{"formula": "ordered GaTe₀.₅Se₀.₂₅S₀.₂₅", "sg": "P3m1, trigonal", "case": "neutral hydrogen interstitial, 32-atom cell, chemical potentials of the pure elements", "xc": "PBE+D3", "remark": "doubtful: it includes the strain energy of another functional's geometry", "ΔEf [eV]": 1.24}
{"formula": "FeI₂ (iron(II) iodide)", "sg": "P-3m1, trigonal", "case": "neutral iron monovacancy, Fe-rich case, periodic cell with 27 atoms", "xc": "SevenNet-l3i5 (machine-learned potential)", "remark": "doubtful: it includes the strain energy of another functional's geometry", "ΔEf [eV]": -1.18}
{"formula": "rock-salt SnTe", "sg": "Fm-3m", "case": "neutral Sn-on-Te antisite, 32-atom cell, Te-rich", "xc": "DFT-PBE", "remark": "doubtful: it includes the strain energy of another functional's geometry", "ΔEf [eV]": 1.62}
{"formula": "NiIn₂", "sg": "Fm-3m, cubic", "case": "neutral indium monovacancy, Ni-rich case, periodic cell with 24 atoms", "xc": "DFT (r2SCAN)", "ΔEf [eV]": 1.76}